GeTeSe glass (atomic ratio Ge:Te:Se = 50:19:31) by r²SCAN+rVV10 (remark: a learned potential made the glass; this method failed its lab check; its conductivities tend to be low) -> Allen-Feldman thermal conductivity (600 K) 0.193 W/(m K)
GeO2 glass, point defect C_Ge, site average by hybrid DFT (HSE06) (remark: this method missed its lab check; a learned potential made the glass; only 2 of 6 sites gave a value) -> vertical level above valence band (charge -1 to -2) 5.76 eV, vertical level below conduction band (charge -1 to -2) -0.52 eV
GeS glass (atomic ratio Ge:S = 44:56) by r²SCAN+rVV10 (remark: a learned potential made the glass) -> harmonic heat capacity (100 K) 0.274 J/(g K), harmonic heat capacity (150 K) 0.356 J/(g K), harmonic heat capacity (200 K) 0.404 J/(g K), harmonic heat capacity (250 K) 0.433 J/(g K), harmonic heat capacity (300 K) 0.451 J/(g K), harmonic heat capacity (400 K) 0.471 J/(g K)
Ti–Nb–Te–O glass (6.2 at.% Ti, 3.6 at.% Nb, 22.9 at.% Te and 67.3 at.% O) by r²SCAN+rVV10 (remark: a learned potential made the glass) -> density 5.197 g/cm³, Young's modulus 54.367 GPa, mean coordination of the cations 4.503, mean bond length 1.954 Å, formation energy -1.726 eV/atom